Simulation summary

compound  system  functional  remark  shortest bond from adsorbate H to surface Ir [Å]
H atom on the mixed Al/Ir-terminated IrAl(110) surface bearing 7.8 CH3/nm²  lateral cell area: 1.02 nm²  rev-vdW-DF2  -  1.63
ZnEt2 adsorbed on clean IrO2(110)  non-dissociative adsorption, θ = 0.83 nm⁻²  rev-vdW-DF2  the thin slab distorts; at best metastable, as a reacted form is lower in r2SCAN+rVV10  1.83